Task: estimate the r2SCAN result for Cd2OSe (space group Pnma, orthorhombic) (on the lattice of Cd2OS).
Answer: mean nearest-neighbour distance 2.260 Å and mean bond length between the Se site and its 5 nearest neighbours 2.712 Å

Q: What does r2SCAN give for ScPdNi4 (space group F-43m) (+3% uniaxial strain along [110], other dimensions held)?
A: The mean nearest-neighbour distance is 2.508 Å, the shortest bond length from Pd to its first coordination sphere is 2.778 Å and the longest Pd bond length in the first coordination shell is 2.964 Å.

Q: What does r2SCAN give for Lu3YO6 (space group P3m1, trigonal) (on the lattice of La3YO6)?
A: The mean nearest-neighbour distance is 2.356 Å and the mean distance between the Lu site and its first-shell neighbors is 2.462 Å.

Task: estimate the r2SCAN result for Sr4SnTe5 (space group I4/mmm, tetragonal) (+1.5% uniaxial strain along [001], other dimensions held).
Answer: mean nearest-neighbour distance 3.316 Å, shortest bond length from Sn to its first coordination sphere 3.304 Å and longest Sn bond length in the first coordination shell 3.321 Å

Q: What does r2SCAN give for Ti5AlC2 (space group P-6m2, hexagonal) (on the lattice of Zr5AlC2)?
A: The mean nearest-neighbour distance is 2.475 Å and the mean distance between the Ti site and its first-shell neighbors is 2.783 Å.

Q: What does HSE06 give for Sc2Te2Se (space group Cc, monoclinic) (+1.5% shear strain between [010] and [001])?
A: The mean nearest-neighbour distance is 2.774 Å, the shortest bond length from Sc to its first coordination sphere is 2.700 Å and the longest Sc bond length in the first coordination shell is 3.064 Å.

Q: What does r2SCAN give for BaZnGa2Mg (space group I-4m2, tetragonal) (on the lattice of BaZnGa2Al)?
A: The mean nearest-neighbour distance is 2.784 Å and the mean bond length between the Mg site and its 4 nearest neighbours is 2.685 Å.

Q: What does r2SCAN give for MgMoRuIr (space group F-43m) (on the lattice of MgTaRuIr)?
A: The mean nearest-neighbour distance is 2.701 Å and the mean bond length between the Mo site and its 8 nearest neighbours is 2.701 Å.

Task: estimate the r2SCAN result for CdSbP (space group I212121) (on the lattice of CdAsP).
Answer: mean nearest-neighbour distance 2.521 Å and mean bond length between the Sb site and its 2 nearest neighbours 2.512 Å

Task: estimate the r2SCAN result for SrAlPd2Ga (space group I-4m2) (on the lattice of SrMgPd2Ga).
Answer: mean nearest-neighbour distance 2.712 Å and mean bond length between the Al site and its 4 nearest neighbours 2.553 Å

Task: estimate the r2SCAN result for ordered Sn0.5Si0.125Ge0.375 (space group Pmm2, orthorhombic) (+2.25% shear strain between [001] and [100]).
Answer: mean nearest-neighbour distance 2.604 Å, shortest bond length from Sn to its first coordination sphere 2.645 Å and longest Sn bond length in the first coordination shell 2.789 Å

Task: estimate the HSE06 result for InGa2Al3As6 (space group P3m1) (+4.5% biaxial strain in the (0001) plane, other dimensions held).
Answer: mean nearest-neighbour distance 2.519 Å, shortest bond length from Ga to its first coordination sphere 2.509 Å and longest Ga bond length in the first coordination shell 2.573 Å

Task: estimate the r2SCAN result for RhCuGa2 (space group I-4m2, tetragonal) (on the lattice of CoCuGa2).
Answer: mean nearest-neighbour distance 2.495 Å and mean bond length between the Rh site and its 12 nearest neighbours 2.601 Å

Q: What does r2SCAN give for Sr2Sc2Si2O (space group I4/mmm, tetragonal) (on the lattice of Ca2Sc2Si2O)?
A: The mean nearest-neighbour distance is 2.501 Å and the mean distance between the Sr site and its first-shell neighbors is 2.678 Å.

Task: estimate the HSE06 result for RbTlI2O6 (space group Pm, monoclinic) (on the lattice of KRbI2O6).
Answer: mean nearest-neighbour distance 2.041 Å and mean bond length between the Tl site and its 12 nearest neighbours 3.259 Å

Q: What does r2SCAN give for LiNi2P2 (space group I4/mmm, tetragonal) (+4.5% biaxial strain in the (001) plane, other dimensions held)?
A: The mean nearest-neighbour distance is 2.401 Å, the shortest bond length from P to its first coordination sphere is 2.239 Å and the longest P bond length in the first coordination shell is 2.273 Å.